DFT results

Calculations on AlSb (F-43m) with 6.25% of the Sb atoms replaced by Se (1.1×10²¹ cm⁻³) (periodic doping, neutral charge state, lattice vectors held at pristine r2SCAN+rVV10 values, SOC off) with TASK on r2SCAN geometries (remark: the same calculation in HSE06 missed its lab check) yield an optical effective mass of the undoped host in the rigid-band approximation at the same electron concentration of 0.425 m0 and an unscreened free-carrier plasma energy from rigid filling of the undoped host's conduction bands to the same electron concentration of 1.86 eV.